First-principles data

Cs2RbTlBi2 (Ibam, orthorhombic) was studied in r²SCAN+rVV10 shifted to the HSE06 gap, where its static refractive index n(0) equals 3.28, its electronic part of the relative permittivity (εel) equals 10.7, its real refractive index (589 nm) equals 3.81, its Δn (long-wavelength limit) equals 0.269, its birefringence Δn at 589 nm equals 1.915 and its absorption threshold for vertical transitions at α = 1 μm⁻¹ equals 0.74 eV.

Within r²SCAN+U+rVV10 shifted to the HSE06 gap, Tl2WCl6 (I4/mmm) is found to have a static refractive index n(0) of 2.18, an electronic part of the relative permittivity (εel) of 4.77, a real refractive index (589 nm) of 2.34, a Δn (long-wavelength limit) of 0.096, a birefringence Δn at 589 nm of 0.181 and an absorption threshold for vertical transitions at α = 1 μm⁻¹ of 2.58 eV.

Within r²SCAN shifted to the HSE06 gap, Ru2TiSi (Fm-3m, cubic) is found to have a static refractive index n(0) of 4.68, an electronic part of the relative permittivity (εel) of 21.9, a real refractive index (589 nm) of 5.87, an absorption threshold for vertical transitions at α = 1 μm⁻¹ of 1.25 eV, a theoretical blueshift of the absorption onset from the bandgap of 0.52 eV and an absorption threshold for vertical transitions at α = 10 μm⁻¹ of 2.02 eV.

Within r²SCAN+U shifted to the HSE06 gap, Cs5CdNi4F15 (P6_3/mmc, hexagonal) is found to have a static refractive index n(0) of 1.56, an electronic part of the relative permittivity (εel) of 2.43, a real refractive index (589 nm) of 1.57, a Δn (long-wavelength limit) of 0.009, a birefringence Δn at 589 nm of 0.010 and an Abbe value of 72.